Relaxed structures from a DFT study of As on In's site at the In core of the 30° Shockley partial in InP (F-43m)

They can include metastable forms and reference structures, such as a clean host or a free molecule. Learned potentials proposed many of the starting structures, and made any amorphous part.

The defect in the perfect supercell (AsIn287P288, charge -2, net moment 0.4 μB), relaxed in r2SCAN:
576
Lattice="21.7031 -20.4618 0 21.7031 20.4618 0 0 0 16.707" pbc="T T T"
P 21.704 -17.907 0.001
In 24.114 -17.053 0.001
P 16.88 -14.496 0.001
P 24.116 -14.495 0.001
In 19.292 -13.644 0.001
In 26.528 -13.639 0.001
P 12.057 -11.084 0.001
P 19.292 -11.085 0.001
P 26.53 -11.082 0
In 14.469 -10.232 0.001
In 21.705 -10.232 0.001
P 14.469 -7.674 0.001
P 21.702 -7.674 0
P 28.941 -7.67 0
In 9.645 -6.82 0.001
In 16.88 -6.821 0.001
In 24.115 -6.822 0
In 31.368 -6.83 0.027
P 9.646 -4.262 0.001
P 16.881 -4.263 0.001
P 24.116 -4.264 0
P 31.355 -4.267 -0.001
P 38.591 -4.299 0.015
In 4.821 -3.41 0.002
In 12.057 -3.409 0.001
In 19.293 -3.41 0
In 26.53 -3.413 -0.001
In 33.775 -3.425 0.028
P 4.824 -0.852 0.001
P 12.058 -0.852 0.001
P 19.292 -0.853 0.001
P 26.528 -0.854 -0.001
P 33.758 -0.857 0.002
P 40.993 -0.862 0.001
In 7.235 0.002 0.001
In 14.469 0.002 0.001
In 21.704 0 0
In 28.941 -0.003 -0.001
P 7.237 2.56 0.001
P 14.47 2.558 0.001
P 21.703 2.558 0.001
P 28.938 2.557 0
P 36.172 2.553 0.001
In 9.649 3.418 0.001
In 16.881 3.413 0.003
In 24.115 3.411 0
In 31.35 3.41 0
In 38.582 3.406 0.001
P 9.654 5.973 0
P 16.881 5.966 0.005
P 24.114 5.968 0.001
P 31.348 5.969 0.001
In 12.068 6.837 0.006
In 19.289 6.828 0.003
In 26.525 6.821 0.001
In 33.761 6.819 0.001
P 12.094 9.383 0.015
P 19.287 9.382 0.005
P 26.525 9.379 0.001
In 21.695 10.231 0.003
In 28.936 10.232 0.001
In 14.48 10.375 0.019
P 21.705 12.788 0.005
P 28.937 12.79 0.001
In 16.748 13.582 0.019
In 24.112 13.64 0.003
P 24.115 16.199 0.002
In 19.281 17.036 0.006
In 21.698 20.456 0.002
In 35.049 -6.879 1.97
In 20.496 -17.055 2.089
P 20.498 -14.496 2.089
P 27.736 -14.492 2.089
In 15.675 -13.644 2.09
In 22.91 -13.642 2.089
P 15.675 -11.085 2.09
P 22.91 -11.084 2.089
P 30.148 -11.08 2.087
In 10.851 -10.231 2.089
In 18.086 -10.232 2.089
In 25.324 -10.231 2.088
P 10.851 -7.673 2.089
P 18.085 -7.674 2.089
P 25.318 -7.674 2.089
P 32.591 -7.669 2.099
In 13.262 -6.821 2.089
In 20.497 -6.822 2.088
In 27.733 -6.823 2.084
P 6.029 -4.262 2.09
P 13.263 -4.263 2.089
P 20.498 -4.264 2.089
P 27.734 -4.264 2.087
P 34.974 -4.298 2.1
In 8.44 -3.409 2.09
In 15.675 -3.41 2.089
In 22.911 -3.411 2.088
In 30.151 -3.416 2.084
In 37.372 -3.421 2.08
P 1.206 -0.854 2.09
P 8.441 -0.852 2.09
P 15.675 -0.853 2.089
P 22.909 -0.853 2.088
P 30.144 -0.855 2.088
P 37.376 -0.858 2.088
In 3.616 0 2.09
In 10.852 0.003 2.09
In 18.087 0.001 2.089
In 25.322 -0.001 2.087
In 32.557 0 2.086
In 39.786 -0.007 2.087
P 3.619 2.558 2.09
P 10.853 2.559 2.09
P 18.087 2.556 2.09
P 25.32 2.558 2.089
P 32.553 2.56 2.09
P 39.789 2.553 2.089
In 6.03 3.413 2.089
In 13.266 3.414 2.091
In 20.497 3.413 2.089
In 27.732 3.409 2.088
In 34.967 3.406 2.088
P 13.267 5.967 2.092
P 20.497 5.968 2.09
P 27.731 5.968 2.089
P 34.966 5.966 2.09
In 8.446 6.826 2.087
In 15.675 6.837 2.088
In 22.907 6.822 2.09
In 30.142 6.821 2.089
P 15.67 9.386 2.08
P 22.908 9.379 2.09
P 30.142 9.379 2.09
In 10.86 10.24 2.08
In 18.077 10.238 2.097
In 25.317 10.231 2.09
P 18.077 12.791 2.08
P 25.321 12.789 2.09
In 20.482 13.636 2.087
In 27.731 13.642 2.09
P 20.5 16.196 2.093
In 22.906 17.049 2.091
P 14.467 12.79 4.147
P 21.704 -17.906 4.178
In 24.115 -17.052 4.178
P 16.88 -14.497 4.178
P 24.117 -14.494 4.178
In 19.292 -13.644 4.178
In 26.529 -13.639 4.177
P 12.057 -11.084 4.178
P 19.292 -11.085 4.178
P 26.53 -11.082 4.177
In 14.468 -10.232 4.178
In 21.704 -10.232 4.177
In 28.944 -10.227 4.175
P 14.467 -7.674 4.178
P 21.701 -7.674 4.177
P 28.944 -7.67 4.171
In 9.646 -6.82 4.178
In 16.879 -6.821 4.177
In 24.114 -6.821 4.177
In 31.366 -6.824 4.168
P 9.646 -4.262 4.178
P 16.88 -4.264 4.177
P 24.116 -4.263 4.177
P 31.351 -4.264 4.176
P 38.581 -4.27 4.176
In 4.822 -3.41 4.179
In 12.058 -3.409 4.178
In 19.292 -3.411 4.177
In 26.53 -3.412 4.174
In 33.77 -3.425 4.169
P 4.824 -0.852 4.178
P 12.058 -0.852 4.178
P 19.292 -0.854 4.177
P 26.526 -0.853 4.176
P 33.76 -0.86 4.173
P 40.994 -0.857 4.178
In 7.235 0.002 4.178
In 14.47 0.002 4.178
In 21.703 0.001 4.176
In 28.94 -0.003 4.175
In 36.17 -0.008 4.175
P 7.237 2.56 4.178
P 14.471 2.557 4.179
P 21.703 2.558 4.178
P 28.937 2.557 4.177
P 36.171 2.553 4.178
In 9.649 3.416 4.177
In 16.882 3.414 4.178
In 24.114 3.411 4.177
In 31.348 3.411 4.177
In 38.582 3.405 4.177
P 9.649 5.971 4.177
P 16.88 5.969 4.176
P 24.114 5.968 4.178
P 31.347 5.97 4.178
In 12.062 6.83 4.178
In 19.29 6.823 4.18
In 26.525 6.821 4.177
In 33.76 6.819 4.178
P 12.063 9.383 4.176
P 19.293 9.377 4.181
P 26.525 9.379 4.178
In 14.481 10.238 4.173
In 21.701 10.232 4.179
In 28.935 10.233 4.177
P 21.703 12.789 4.176
P 28.938 12.791 4.178
In 16.878 13.628 4.174
In 24.111 13.64 4.178
P 24.116 16.198 4.179
In 19.285 17.044 4.178
In 21.7 20.458 4.178
In 34.973 -6.826 6.231
In 20.497 -17.055 6.266
P 20.498 -14.496 6.266
P 27.735 -14.492 6.266
In 15.674 -13.645 6.266
In 22.91 -13.642 6.266
P 15.674 -11.086 6.266
P 22.911 -11.084 6.266
P 30.148 -11.08 6.265
In 10.851 -10.231 6.266
In 18.086 -10.233 6.266
In 25.324 -10.23 6.265
P 10.851 -7.673 6.267
P 18.083 -7.675 6.265
P 25.322 -7.672 6.263
P 32.556 -7.671 6.264
In 13.263 -6.82 6.266
In 20.494 -6.822 6.264
In 27.738 -6.822 6.258
P 6.03 -4.262 6.267
P 13.264 -4.263 6.266
P 20.497 -4.264 6.265
P 27.734 -4.263 6.263
P 34.965 -4.265 6.265
In 8.44 -3.409 6.267
In 15.675 -3.41 6.266
In 22.909 -3.41 6.264
In 30.15 -3.415 6.265
In 37.378 -3.42 6.264
P 1.206 -0.854 6.266
P 8.441 -0.851 6.266
P 15.675 -0.853 6.267
P 22.908 -0.852 6.265
P 30.143 -0.854 6.263
P 37.376 -0.858 6.266
In 3.616 0 6.266
In 10.852 0.003 6.266
In 18.087 0 6.266
In 25.32 0 6.264
In 32.557 -0.005 6.26
In 39.786 -0.006 6.266
P 3.619 2.558 6.266
P 10.853 2.559 6.266
P 18.087 2.556 6.266
P 25.319 2.558 6.265
P 32.554 2.556 6.264
P 39.789 2.554 6.266
In 6.03 3.413 6.266
In 13.265 3.414 6.267
In 20.498 3.411 6.267
In 27.731 3.41 6.264
In 34.966 3.406 6.266
P 13.265 5.969 6.267
P 20.498 5.968 6.268
P 27.731 5.969 6.266
P 34.966 5.966 6.266
In 8.444 6.826 6.265
In 15.678 6.823 6.266
In 22.908 6.821 6.267
In 30.141 6.824 6.264
P 15.676 9.376 6.269
P 22.909 9.378 6.268
P 30.142 9.382 6.266
In 10.861 10.234 6.264
In 18.086 10.231 6.269
In 25.319 10.231 6.267
P 18.089 12.788 6.269
P 25.322 12.789 6.266
In 20.496 13.638 6.266
In 27.731 13.642 6.267
P 20.497 16.197 6.267
In 22.906 17.049 6.267
P 28.937 -7.671 8.348
In 24.109 -6.821 8.347
In 31.347 3.416 8.348
P 14.468 12.79 8.32
P 21.704 -17.906 8.355
In 24.115 -17.052 8.355
P 16.88 -14.496 8.354
P 24.116 -14.494 8.354
In 19.292 -13.644 8.354
In 26.529 -13.64 8.355
P 12.057 -11.084 8.354
P 19.292 -11.085 8.354
P 26.529 -11.083 8.354
In 14.469 -10.232 8.354
In 21.704 -10.233 8.354
In 28.943 -10.228 8.355
P 14.468 -7.674 8.355
P 21.698 -7.675 8.351
In 9.645 -6.82 8.355
In 16.88 -6.821 8.355
In 31.355 -6.825 8.356
P 9.646 -4.262 8.355
P 16.881 -4.263 8.355
P 24.114 -4.263 8.352
P 31.351 -4.264 8.355
P 38.583 -4.266 8.357
In 4.821 -3.41 8.355
In 12.058 -3.409 8.355
In 19.293 -3.41 8.354
In 26.528 -3.411 8.35
In 33.767 -3.415 8.357
P 4.824 -0.852 8.355
P 12.058 -0.852 8.355
P 19.292 -0.853 8.355
P 26.525 -0.852 8.351
P 33.758 -0.853 8.35
P 40.994 -0.856 8.355
In 7.235 0.002 8.355
In 14.47 0.002 8.355
In 21.704 0 8.355
In 28.938 -0.001 8.35
In 36.171 -0.007 8.356
P 7.236 2.559 8.355
P 14.47 2.558 8.355
P 21.703 2.557 8.356
P 28.936 2.558 8.352
P 36.171 2.554 8.354
In 9.648 3.415 8.355
In 16.882 3.411 8.355
In 24.115 3.411 8.355
In 38.582 3.406 8.355
P 9.648 5.971 8.355
P 16.882 5.965 8.355
P 24.114 5.968 8.356
P 31.347 5.973 8.352
In 12.062 6.826 8.356
In 19.291 6.823 8.357
In 26.525 6.821 8.355
In 33.761 6.82 8.354
P 12.061 9.38 8.356
P 19.29 9.379 8.36
P 26.526 9.379 8.356
In 14.474 10.236 8.356
In 21.7 10.231 8.356
In 28.936 10.232 8.356
P 21.706 12.788 8.355
P 28.937 12.79 8.356
In 16.877 13.635 8.357
In 24.115 13.64 8.355
P 24.115 16.199 8.356
In 19.289 17.046 8.356
In 21.701 20.459 8.355
In 20.497 -17.055 10.443
P 20.498 -14.496 10.443
P 27.734 -14.493 10.443
In 15.675 -13.643 10.443
In 22.909 -13.643 10.443
P 15.675 -11.084 10.443
P 22.909 -11.085 10.442
P 30.146 -11.082 10.444
In 10.851 -10.231 10.443
In 18.087 -10.232 10.443
In 25.322 -10.232 10.443
P 10.851 -7.673 10.443
P 18.086 -7.674 10.443
P 25.307 -7.674 10.435
P 32.556 -7.672 10.443
In 13.263 -6.82 10.443
In 20.498 -6.822 10.442
In 27.718 -6.822 10.43
In 34.981 -6.831 10.429
P 6.029 -4.262 10.444
P 13.264 -4.263 10.443
P 20.498 -4.264 10.442
P 27.73 -4.262 10.437
P 34.965 -4.264 10.443
In 8.44 -3.409 10.443
In 15.675 -3.41 10.443
In 22.911 -3.411 10.442
In 30.147 -3.412 10.446
In 37.372 -3.417 10.446
P 1.206 -0.854 10.443
P 8.441 -0.852 10.443
P 15.675 -0.852 10.443
P 22.91 -0.853 10.443
P 30.142 -0.851 10.437
P 37.377 -0.856 10.445
In 3.616 0 10.443
In 10.852 0.002 10.443
In 18.087 0.002 10.444
In 25.323 -0.001 10.442
In 32.551 0.013 10.433
In 39.786 -0.005 10.445
P 3.618 2.558 10.443
P 10.853 2.559 10.443
P 18.086 2.558 10.446
P 25.321 2.557 10.443
P 32.551 2.57 10.436
P 39.789 2.555 10.443
In 6.03 3.412 10.443
In 13.264 3.415 10.444
In 20.497 3.412 10.444
In 27.733 3.409 10.442
In 34.967 3.408 10.443
P 13.264 5.97 10.445
P 20.496 5.969 10.446
P 27.732 5.968 10.443
P 34.967 5.968 10.443
In 8.444 6.825 10.444
In 15.677 6.825 10.443
In 22.907 6.822 10.444
In 30.143 6.821 10.443
P 15.671 9.378 10.449
P 22.908 9.379 10.446
P 30.143 9.379 10.444
In 10.856 10.239 10.446
In 18.08 10.235 10.448
In 25.318 10.231 10.444
P 18.085 12.792 10.45
P 25.319 12.789 10.445
In 20.494 13.637 10.443
In 27.729 13.642 10.444
P 20.497 16.197 10.446
In 22.905 17.049 10.444
P 21.703 -17.906 12.532
In 24.114 -17.053 12.531
P 16.881 -14.494 12.531
P 24.115 -14.495 12.531
In 19.293 -13.643 12.531
In 26.527 -13.641 12.532
P 12.057 -11.084 12.531
P 19.293 -11.084 12.531
P 26.527 -11.085 12.531
In 14.469 -10.232 12.531
In 21.705 -10.232 12.531
In 28.941 -10.226 12.533
P 14.469 -7.674 12.531
P 21.703 -7.674 12.531
P 28.912 -7.673 12.513
In 9.645 -6.82 12.532
In 16.88 -6.821 12.531
In 24.116 -6.822 12.531
In 31.337 -6.83 12.536
P 9.646 -4.262 12.532
P 16.881 -4.263 12.531
P 24.116 -4.264 12.53
P 31.349 -4.263 12.529
P 38.581 -4.267 12.537
In 4.821 -3.411 12.532
In 12.058 -3.409 12.531
In 19.293 -3.411 12.531
In 26.531 -3.414 12.53
In 33.765 -3.397 12.537
P 4.823 -0.853 12.532
P 12.058 -0.852 12.531
P 19.293 -0.853 12.531
P 26.528 -0.854 12.53
P 40.994 -0.856 12.533
P 33.752 -0.83 12.515
In 7.234 0.001 12.532
In 14.47 0.003 12.532
In 21.705 0 12.531
In 28.942 -0.003 12.53
In 36.168 -0.005 12.534
P 7.236 2.558 12.532
P 14.47 2.559 12.532
P 21.703 2.558 12.532
P 28.938 2.557 12.53
P 36.173 2.557 12.531
In 9.648 3.415 12.532
In 16.88 3.417 12.534
In 24.115 3.411 12.531
In 31.35 3.41 12.532
In 38.584 3.408 12.532
P 9.649 5.97 12.532
P 16.877 5.972 12.537
P 24.114 5.968 12.532
P 31.348 5.969 12.531
In 12.061 6.83 12.535
In 19.287 6.825 12.534
In 26.525 6.821 12.532
In 33.761 6.819 12.531
P 12.06 9.383 12.536
P 19.289 9.38 12.535
P 26.525 9.379 12.532
In 21.697 10.234 12.533
In 28.936 10.232 12.532
P 14.499 12.767 12.494
P 21.698 12.791 12.537
P 28.937 12.79 12.532
In 24.108 13.64 12.534
P 24.114 16.198 12.532
In 19.284 17.045 12.535
In 21.7 20.458 12.532
In 14.482 10.22 12.563
In 16.895 13.632 12.563
As 34.479 -6.476 13.775
In 20.498 -17.052 14.62
P 20.499 -14.494 14.62
P 27.731 -14.497 14.62
In 15.675 -13.643 14.62
In 22.911 -13.641 14.62
P 15.675 -11.085 14.62
P 22.911 -11.084 14.62
P 30.149 -11.085 14.618
In 10.851 -10.231 14.62
In 18.087 -10.232 14.62
In 25.324 -10.231 14.619
P 10.852 -7.673 14.62
P 18.086 -7.674 14.619
P 25.321 -7.673 14.62
P 32.506 -7.698 14.627
In 13.263 -6.82 14.62
In 20.498 -6.822 14.619
In 27.738 -6.825 14.615
P 6.029 -4.262 14.62
P 13.264 -4.263 14.62
P 20.499 -4.264 14.619
P 27.734 -4.265 14.619
P 34.973 -4.21 14.628
In 8.44 -3.409 14.62
In 15.675 -3.409 14.62
In 22.912 -3.411 14.619
In 30.151 -3.416 14.616
In 37.396 -3.425 14.646
P 1.205 -0.855 14.62
P 8.441 -0.852 14.62
P 15.675 -0.852 14.62
P 22.91 -0.853 14.619
P 30.146 -0.854 14.619
P 37.381 -0.858 14.619
In 3.615 -0.002 14.62
In 10.852 0.003 14.62
In 18.087 0.002 14.62
In 25.323 -0.002 14.618
In 32.56 -0.004 14.617
In 39.787 -0.001 14.622
P 3.617 2.556 14.62
P 10.853 2.559 14.62
P 18.086 2.558 14.62
P 25.321 2.557 14.619
P 32.554 2.558 14.62
P 39.792 2.559 14.62
In 6.028 3.41 14.62
In 13.264 3.417 14.621
In 20.497 3.413 14.62
In 27.733 3.409 14.619
In 34.967 3.407 14.62
P 13.265 5.97 14.622
P 20.496 5.97 14.621
P 27.732 5.968 14.62
P 34.966 5.967 14.62
In 8.44 6.823 14.621
In 15.674 6.836 14.63
In 22.906 6.823 14.62
In 30.143 6.821 14.62
P 22.907 9.38 14.621
P 30.143 9.379 14.62
In 10.872 10.218 14.646
In 18.074 10.239 14.621
In 25.316 10.231 14.621
P 25.32 12.789 14.621
In 20.483 13.637 14.63
In 27.729 13.642 14.62
P 20.496 16.196 14.623
In 22.903 17.048 14.621
P 15.669 9.382 14.657
P 18.08 12.792 14.658
P 14.34 12.879 16.47
In 28.946 -10.226 16.704
In 36.17 -0.01 16.705
